With GAM, we obtain for CdHg4SeTe4 (R3m, rhombohedral) (+3.6% shear strain between [11-20] and [0001]) an elastic strain energy of 1.512 meV/atom and a tangential stress of 0.353 GPa. With SCAN, we obtain for zinc-blende HgSe (F-43m) (+1% biaxial strain in the (110) plane) an elastic strain energy of 1.312 meV/atom and a mean in-plane stress σ∥ (positive = tensile) of 0.758 GPa. With r²SCAN+D3(BJ), we obtain for titanium(IV) sulfide (TiS2) (P6_3mc, hexagonal) (+0.8% biaxial strain in the (0001) plane) an elastic strain energy of 1.350 meV/atom and a mean in-plane stress σ∥ (positive = tensile) of 1.408 GPa. With PET-OMat-S (machine-learned potential), we obtain for CoLaH6 (R-3m, rhombohedral) (-1.5% biaxial strain in the (0001) plane, other dimensions held) an elastic strain energy of 2.197 meV/atom and a mean in-plane stress σ∥ (positive = tensile) of -2.828 GPa. Calculations on Pb2Tl2S3 (C2/m, monoclinic) (+2% biaxial strain in the (001) plane) with r²SCAN+rVV10 yield an elastic strain energy of 4.640 meV/atom and a mean in-plane stress σ∥ (positive = tensile) of 1.338 GPa. With optB88-vdW, we obtain for Hg2Cd2SeS2Te (Pm, monoclinic) (+2% uniaxial strain along [010]) an elastic strain energy of 1.343 meV/atom and a uniaxial stress (+ tensile, − compressive) of 0.697 GPa. With r²SCAN+D4, we obtain for Ga3B4P7 (I-4m2, tetragonal) (-1% biaxial strain in the (100) plane) an elastic strain energy of 2.967 meV/atom and a mean in-plane stress σ∥ (positive = tensile) of -3.236 GPa. Calculations on CuAlSnSe4 (I-4) (+2% biaxial strain in the (001) plane, other dimensions held) with PBEsol yield an elastic strain energy of 4.638 meV/atom and a mean in-plane stress σ∥ (positive = tensile) of 1.455 GPa. With LDA, we obtain for SnSi5 (Imm2) (-3% uniaxial strain along [001]) an elastic strain energy of 6.284 meV/atom and a uniaxial stress (+ tensile, − compressive) of -2.963 GPa. With LDA, we obtain for 2H-MoTe2 (P63/mmc) (-0.5% uniaxial strain along [1-100]) an elastic strain energy of 0.255 meV/atom and a uniaxial stress (+ tensile, − compressive) of -0.654 GPa. Calculations on 2H-CuYO2 (P6_3/mmc, hexagonal) (+1.2% shear strain between [11-20] and [1-100]) with PBEsol yield an elastic strain energy of 0.406 meV/atom and a tangential stress of 0.720 GPa. Calculations on Al2CS (P-4m2, tetragonal) (+6.75% shear strain between [001] and [110]) with PET-OMat-S (machine-learned potential) yield an elastic strain energy of 17.37 meV/atom and a tangential stress of 5.381 GPa. Calculations on ilmenite-type zinc metagermanate (R-3, rhombohedral) (+2.4% biaxial strain in the (0001) plane) with PBEsol yield an elastic strain energy of 15.10 meV/atom and a mean in-plane stress σ∥ (positive = tensile) of 9.905 GPa. Calculations on ordered ZnS0.5Te0.5 (P3m1, trigonal) (+2% uniaxial strain along [11-20]) with r2SCAN yield an elastic strain energy of 2.207 meV/atom and a uniaxial stress (+ tensile, − compressive) of 1.456 GPa. Calculations on ordered Mg0.8Zn0.2O (I4/mmm, tetragonal) (+2.4% biaxial strain in the (001) plane) with r2SCAN yield an elastic strain energy of 9.851 meV/atom and a mean in-plane stress σ∥ (positive = tensile) of 6.867 GPa. Calculations on NiCoGeSi3 (R3m, rhombohedral) (+1.6% uniaxial strain along [0001]) with SevenNet-l3i5 (machine-learned potential) yield an elastic strain energy of 1.069 meV/atom and a uniaxial stress (+ tensile, − compressive) of 1.555 GPa. With BEEF-vdW, we obtain for ferroelectric orthorhombic hafnium dioxide (+3.6% shear strain between [100] and [010]) an elastic strain energy of 5.553 meV/atom and a tangential stress of 4.327 GPa. Calculations on CdCu2SiS2Te2 (C2, monoclinic) (-1% uniaxial strain along [001]) with PBEsol yield an elastic strain energy of 0.338 meV/atom and a uniaxial stress (+ tensile, − compressive) of -0.475 GPa. With GFN1-xTB (tight binding), we obtain for ordered Ge0.25Si0.75 (P3m1, trigonal) (+2.4% biaxial strain in the (0001) plane, other dimensions held) an elastic strain energy of 14.49 meV/atom and a mean in-plane stress σ∥ (positive = tensile) of 3.977 GPa. With PET-MAD-S 1.6+D3(BJ) (machine-learned potential), we obtain for MgZnPb2Br8 (C2/m) (-1.5% uniaxial strain along [010]) an elastic strain energy of 0.967 meV/atom and a uniaxial stress (+ tensile, − compressive) of -0.674 GPa. With MACE-MPA-0 (machine-learned potential), we obtain for Cd2Zn3Te5 (I-4m2) (+2.4% shear strain between [100] and [001]) an elastic strain energy of 1.291 meV/atom and a tangential stress of 0.531 GPa. With PBEsol, we obtain for GeSi5 (Imm2, orthorhombic) (+1% uniaxial strain along [001]) an elastic strain energy of 0.745 meV/atom and a uniaxial stress (+ tensile, − compressive) of 1.187 GPa. Calculations on HgMgGe2As4 (I-4, tetragonal) (+2.4% uniaxial strain along [001]) with BEEF-vdW yield an elastic strain energy of 1.840 meV/atom and a uniaxial stress (+ tensile, − compressive) of 0.954 GPa. With PET-OMat-S (machine-learned potential), we obtain for MgGeN2 (R3m) (+3% biaxial strain in the (10-10) plane) an elastic strain energy of 16.96 meV/atom and a mean in-plane stress σ∥ (positive = tensile) of 6.994 GPa. Calculations on cubic calcium hexafluorozirconate (Fm-3m, cubic) (+0.8% biaxial strain in the (001) plane) with MACE-MPA-0 (machine-learned potential) yield an elastic strain energy of 1.081 meV/atom and a mean in-plane stress σ∥ (positive = tensile) of 1.046 GPa. Calculations on cubic inverse perovskite Ca3GeO (-0.75% uniaxial strain along [001]) with BEEF-vdW yield an elastic strain energy of 0.434 meV/atom and a uniaxial stress (+ tensile, − compressive) of -0.737 GPa. Calculations on CuCo3NbTa (R3m, rhombohedral) (+3% biaxial strain in the (0001) plane) with PET-OMat-S (machine-learned potential) yield an elastic strain energy of 24.58 meV/atom and a mean in-plane stress σ∥ (positive = tensile) of 9.639 GPa. With PET-OMAD-S (machine-learned potential), we obtain for Mg4K2Cs2SbAs3 (I4mm, tetragonal) (+1.5% biaxial strain in the (001) plane) an elastic strain energy of 2.022 meV/atom and a mean in-plane stress σ∥ (positive = tensile) of 0.694 GPa. Calculations on platinum (Pt) (Fm-3m, cubic) (+3% uniaxial strain along [001]) with PET-OMat-S (machine-learned potential) yield an elastic strain energy of 3.921 meV/atom and a uniaxial stress (+ tensile, − compressive) of 2.770 GPa. With MACE-MPA-0 (machine-learned potential), we obtain for Ba10CaLa (I4/mmm) (-2% biaxial strain in the (100) plane) an elastic strain energy of 3.782 meV/atom and a mean in-plane stress σ∥ (positive = tensile) of -0.545 GPa. Calculations on SnGe2Si5 (Pmm2) (-3.6% biaxial strain in the (100) plane, other dimensions held) with PBEsol yield an elastic strain energy of 37.01 meV/atom and a mean in-plane stress σ∥ (positive = tensile) of -7.657 GPa. Calculations on NaCl-type cadmium(II) sulfide (+3% biaxial strain in the (111) plane, other dimensions held) with r2SCAN yield an elastic strain energy of 18.69 meV/atom and a mean in-plane stress σ∥ (positive = tensile) of 4.979 GPa.